Computed values

SrMg5Pt2 (space group Immm)
functional: r²SCAN
intraband plasma frequency: 5.06 eV
vF,rms: 6.49 ×10⁵ m/s
ρλ: 13.9 ×10⁻¹⁶ Ω m²
minimum plasma frequency: 4.90 eV
highest plasma frequency ωp in any direction: 5.21 eV
ρλ along the most favorable axis: 13.4 ×10⁻¹⁶ Ω m²